- normal-density amorphous SiO2 generated by bond switching, one Xe atom, lowest-energy site in one cell, centered 3.2 Å from the nearest atom of the pristine glass, shortest contact Xe–O 3.27 Å: r2SCAN on r2SCAN+rVV10 geometries (remark: not checked against measurements; the glass is a bond-switching model) solution energy (relative to the free gas, negative if bound) 0.08 eV
- NbAl3 (I4/mmm, no. 139), Ag-on-Al substitution (Ag_Al), lowest-energy inequivalent site, rich limits bounded by the elemental phases or spontaneous vacancy formation, competing compounds not considered: RPBE on r2SCAN geometries (remark: not checked against measurements) dissolution energy of Ag from bulk Ag (Nb-rich) 0.43 eV, dissolution energy of Ag from bulk Ag (Al-rich) 0.99 eV